DFT results

We ran r²SCAN on an O atom (bonded to 1 In, 1 Ga and 1 Zn; 3.30 Å from the defect) at an O vacancy (charge +2; the missing O was bonded to 1 In, 1 Ga and 2 Zn; nearest metals Zn at 2.2 Å, Zn at 2.4 Å, Ga at 2.5 Å, In at 2.6 Å and Ga at 3.5 Å) in amorphous InGaZnO4 (a-InGaZnO4) (remark: such values missed their lab check; a learned potential made the glass; the sign means little, as η is near 1) and found that its oxygen-17 quadrupolar coupling C_Q is 5.11 MHz and its EFG tensor asymmetry is 0.91. We ran HSE06 on r²SCAN geometries on an O atom (bonded to 3 In and 1 Zn; 2.54 Å from the defect) at interstitial H (charge -1; as H on metal; nearest metals Zn at 1.7 Å, Zn at 1.9 Å, In at 2.3 Å, Zn at 2.5 Å and Zn at 3.1 Å) in amorphous mixed oxide of indium, gallium and zinc in the atomic proportions 5:1:6 (remark: such values missed their lab check; a learned potential made the glass; usually not the lowest form at this charge; includes a lasting rearrangement of the glass) and found that its oxygen-17 quadrupolar coupling C_Q is -1.87 MHz. We ran RPBE on aluminum solute at the Σ3[1-10](111) symmetrical tilt grain boundary in body-centered cubic tungsten (solute coverage of one atom per 0.70 nm²) (remark: only its sign in r2SCAN was checked against measurements) and found that its ΔW_sep per solute atom (Rice-Wang), solute at the most stable site of either fracture surface, negative for embrittlement is -0.91 eV. When intact adsorbed NH on clean C54-TiSi2(001) (adsorbed at a surface density of 0.64 × 10¹⁴ per cm²) is calculated with r²SCAN on r²SCAN+rVV10 geometries (remark: the thin slab distorts; the surface is metastable, as it has a lower form), the work function with the adsorbate present is 3.59 eV.